DFT results

crystal, symmetry, case, method, remark, result
NiAl, "Pm-3m, #221", "vanadium atoms randomly occupying aluminum lattice sites, 24% of Al sites or 11.8 defects per 100 total sites, initial magnetic moments parallel", PBEsol, -, average magnitude of the atomic magnetic moments 0.06 Bohr magnetons; maximum absolute atomic magnetic moment 1.14 Bohr magnetons
β-Ga2O3, -, "aluminum–vacancy complex (Al_Ga–V_O), with the O site 3-coordinated by Ga (⟨d⟩ = 1.91 Å) and the Ga site 6-coordinated by O (⟨d⟩ = 2.00 Å), net spin moment 0 μ_B at q = +2, 1 μ_B at q = +1, q = +2 metastable", HISS, one charge is never the lowest (negative U); the pair isn't bound at some charges; the host also self-traps holes; such values missed their lab check, classical (Franck-Condon) emission energy for radiative hole capture at charge +1 1.90 eV
4H-SiC, "P63mc, #186", "silicon–silicon complex (Si_C–Si_C), 4H polytype, charge +1, Cs symmetry, local vibrational mode: the 3rd highest of 3, in a phonon gap", r2SCAN, "its lab check passed, but had no case like this", ν_harm 652 cm^-1; harmonic LVM frequency ω with ³⁰Si instead of ²⁸Si as the defect Si atom 648 cm^-1; ω_harm (one nearby Si as ³⁰Si instead of ²⁸Si) 646 cm^-1
"HF/fluorinated α-Al2O3(0001), θ(HF) = 4.4 nm⁻², bridging F before adsorption 15.3 nm⁻²", -, "removal of one surface atom as H2O(g), A = 1.37 nm² per surface cell", rev-vdW-DF2//r2SCAN+rVV10, "not checked against measurements; a rebuilt layer, which a real surface needn't reach; an upper bound", "E_removal (easiest site found, any ligands from the surface) 1.47 eV"
amorphous Ga-Zn oxide (Ga:Zn = 5:1), -, O atom (of those within 4 Å) whose 1s level changes most at an O vacancy (charge +2), LAK ΔSCF on r2SCAN geometries, not checked against measurements; a learned potential made the glass; some sites include a lasting rearrangement of the glass, site-to-site variation (1σ) in the O 1s core-level shift across 35 sites 0.49 eV
interstitial C at the coincidence interface of Si-terminated NiSi2(111) with O-terminated α-quartz SiO2(0001), -, "1 solute per 0.88 nm², 7:4 surface unit cell match, twist angle 19.1°, SiO2 strain 2.4% and 2.4%", r2SCAN, "not checked against measurements; an idealized interface, with no sites tried inside the SiO2; the partner has distorted; the conductor would break within itself first; the bare oxygen-rich face may have a lower form", surface segregation energy of an interstitial solute from bulk NiSi2 onto the NiSi2 fracture surface (< 0 when bound) -2.43 eV
(0001)-oriented β-Si3N4 covered by NH2 and NH species at respective areal densities of 6.0 and 6.0 per nm², -, "etch step (*N)2(*NH)Ti(NH2) + HCl(g) → (*N)2(*NH)TiCl + NH3(g) (HCl replacing NH2; Ti in place of the reacting Si atom), 1.50 nm² slab model", HSE06-D3(BJ)//r2SCAN+rVV10 with a ωB97M-V cluster correction, not checked against measurements, E_rxn (non-interacting products minus non-interacting reactants) -1.29 eV; energy of the adsorbed products relative to the separated reactants -1.44 eV; desorption energy of the gas-phase product 0.14 eV
Si, -, "indium–platinum complex (In_Si–Pt_Si), total magnetization (μB): 1 for q = 0, 0 for q = -1", HSE06, "other motions may carry the capture; such barriers missed their lab check, and real ones can be far lower", "ΔEb for h⁺ capture (Marcus), initial charge state -1 0.43 eV"
TiSi, "Pnma, #62", "iridium diffusion by exchange with a vacancy, replacing silicon, paired with a silicon vacancy, axes b < c < a, rich limits from the pure elements or spontaneous vacancy formation, competing compounds not considered", RPBE on r2SCAN geometries, the same calculation in r2SCAN missed its lab check; an upper bound; diffusion in real samples may be far faster, "activation energy of diffusion with equilibrium vacancies, Ti-rich 3.45 eV; activation energy of diffusion with equilibrium vacancies, Si-rich 4.93 eV"
Nb2N, P-31m, "C migration by the interstitial mechanism, at rest C takes a site of N and pushes that atom out, in the fastest direction, within the (001) plane, under 1 bar each of CH4 and H2, as if the solution stayed dilute and no compound formed", r2SCAN + harmonic transition-state theory, "not checked against measurements; the lowest interstitial has a host atom off its site, which may take a high barrier to reach; in the undisturbed crystal it would dissolve less, bind to vacancies more strongly and perhaps move faster; reaching this path from the most stable site may cost more; beyond the dilute limit, so only a formal value", log10 permeability in atoms/(m·s) at 100 °C -19.0; log10 permeability in atoms/(m·s) at 400 °C 1.7; log10 permeability in atoms/(m·s) at 800 °C 11.6
the reaction H2O* → OH* + H* on Ir(111) precovered with 2.9 PF3 per nm², -, 1.03 nm² cell, optB88-vdW//rev-vdW-DF2, not checked against measurements, "energy change of the surface reaction, each species adsorbed on its own 0.28 eV"
La on Si's site near the interface of SiO2 on Si3N4, -, "1.8 Å into the amorphous SiO2 from interface 2, at a site bonded to 1 N + 3 O, Fermi level at the VBM of amorphous Si3N4, against double hcp La and Si", r2SCAN, one site in one model; not checked against measurements, formation energy (q = -1) 0.90 eV
amorphous oxide with a metal composition of In:Ga:Zn = 2:3:1, -, "O atom (bonded to 1 In, 1 Ga and 2 Zn; 3.37 Å from the defect) at an O vacancy holding one H (charge +1; as H on metal; the missing O was bonded to 1 In, 1 Ga and 1 Zn; nearest metals In at 1.7 Å, Zn at 2.1 Å, Ga at 2.4 Å, In at 3.2 Å and In at 3.4 Å)", HSE06 on r2SCAN geometries, "such values missed their lab check; a learned potential made the glass; includes a lasting rearrangement of the glass; the sign means little, as η is near 1", oxygen-17 quadrupolar coupling C_Q -2.37 MHz
Si vacancy near the interface of SiO2 on the (1-100) face of 4H-SiC, -, "site bonded to 3 C + 1 O, 4H-SiC region, 0.2 Å from interface 2", HISS, one site in one model; the defect moves or rebonds away from this site; a broken-symmetry spin state; the same calculation in HSE06 missed its lab check, effective Hubbard correlation energy U of the defect at charge 0 -0.09 eV; effective Hubbard correlation energy U of the defect at charge -1 0.61 eV
Hf_Ru defect 4.2 Å beneath the Al/Ru-terminated (110) surface of RuAl, -, -, r2SCAN+rVV10 on rescaled rev-vdW-DF2 geometries, the same calculation in rev-vdW-DF2 missed its lab check on pure metals; the slab may have a lower magnetic state, "substitution energy E_sub (Hf on the Ru site, elemental solid reference states) 0.17 eV"
o-phase Hf0.5Zr0.5O2(100) on an amorphous SiO2 layer, -, Zr atom (bonded to 1 H at 1.90 Å and 6 O at 2.16 to 2.30 Å; bonded to the added H; 1.3 Å into the orthorhombic Hf0.5Zr0.5O2 from the interface) at an O vacancy with added 2 H (charge -2; 0.1 Å into the amorphous SiO2 from the interface) in a stack, r2SCAN ΔSCF on HSE06 geometries, atoms' shifts narrowly missed their lab check; one small model of the interface; the alloy is an ordered stand-in, Zr 3d binding-energy shift relative to the defect-free orthorhombic Hf0.5Zr0.5O2 mean line -1.88 eV
dissociation of adsorbed SiCl2F into adsorbed SiClF and Cl on the Si/Ti-terminated Ti5Si3(0001) surface, -, -, harmonic transition-state theory on optB88-vdW//rev-vdW-DF2, the same calculation in rev-vdW-DF2 missed its lab check on barriers; the program warned about an electronic state, "log10(k1/s⁻¹), forward step, T = 200 °C 4.1; log10(k1/s⁻¹), forward step, T = 300 °C 5.6; log10(k1/s⁻¹), forward step, T = 400 °C 6.7; log10 of the reverse rate coefficient in s⁻¹ per surface site at 300 °C, for unit coverages of the reacting species -6.0"
BN, F-43m, "C on N's site next to a vacancy of N, charge +1, Cs symmetry", HSE06 at r2SCAN's lattice, -, smallest bond length r(C–B) at the defect centre 1.493 Å
amorphous In-Ga-Zn oxide (In:Ga:Zn = 1:3:6), -, O atom (of those within 4 Å) whose 1s level changes most at an O vacancy (charge 0), r2SCAN with half a core hole, such values missed their lab check; a learned potential made the glass; some sites may ionize in a larger cell; some sites include a lasting rearrangement of the glass, "SD (1σ) of the shift in O K-edge XANES centroid energy over 33 sites 0.16 eV; site-averaged oxygen K-edge X-ray absorption centroid shift (3 sites bonded to 1 gallium and 2 zinc atoms, each referenced to the same atom without the defect) -0.11 eV; site-averaged oxygen K-edge X-ray absorption centroid shift (9 sites bonded to 1 gallium and 3 zinc atoms, each referenced to the same atom without the defect) -0.10 eV; average defect-induced shift in the spectral centroid of the O K edge, same atom with and without the defect, for the 5 absorbing sites bonded to 1 In, 1 Ga and 2 Zn -0.27 eV; site-averaged oxygen K-edge X-ray absorption centroid shift (3 sites bonded to 1 indium and 3 zinc atoms, each referenced to the same atom without the defect) -0.16 eV"
rutile GeO2, -, "aluminum–aluminum complex (Al_Ge–Al_Ge), charge state -1, total spin 1/2, point group approx. Cs", DD-PBE0 on HSE06 geometries, -, net spin magnetization summed over all Al sites -0.01 electrons; net spin magnetization summed over all Ge sites -0.01 electrons; net spin magnetization summed over all O sites 1.03 electrons
the MnP-type NiSi(010) / 7 atomic planes of N-terminated rock-salt TaN(111) / MnP-type NiSi(010) junction, -, "listed from the bottom up, matched at 3:10:3 surface cells, strained by up to 2.3%, each crystal's close-packed rows turned from the last one's by 7° then 7°", RPBE, the same calculation in r2SCAN missed its lab check; an idealized interface; a layer is distorted or partly rebuilt; counted to the lower form of the bare face, W_adh (lower NiSi/TaN interface) 0.88 J m⁻²
RuO2, P42/mnm, "interstitial S, most stable site, S next to 3 O, host Ru displaced off the lattice sites, S taken from S2 gas", r2SCAN, "not checked against measurements; run without spin, though r2SCAN would give the crystal moments", solution energy without ZPE correction 2.83 eV; zero-point-corrected energy of solution ΔE_sol 2.92 eV
"sphalerite-type ZnS(110) with a 2:1 mix of molecular and dissociated (SH + H) H2S, totaling one molecule per surface Zn", -, "band of the S-H stretch of weakly hydrogen-bonded SH2 bonded to Zn (the higher in wavenumber of 2 such; one mode per cell) at the reacting site before the step S-H* + MoO2Cl2 → S-MoO2Cl* + HCl, A_cell = 1.2 nm²", PBEsol, -, ν̃_harm 2203 cm^-1
H-terminated Si0.5Ge0.5(100)-(2×1) with one H per dimer atom, -, "reaction Si-H* + SiH2(NEt2)2 → Si-SiH2(NEt2)* + HNEt2 (ligand exchange on a hydrogen-ended surface), lateral cell area of 1.22 nm²", HSE06-D3(BJ)//r2SCAN+rVV10, not checked against measurements; one random arrangement of the alloy; the by-product is still bonded, "reaction energy ΔE, separated reactants → adsorbed products (before desorption) -0.28 eV; product desorption energy 0.09 eV"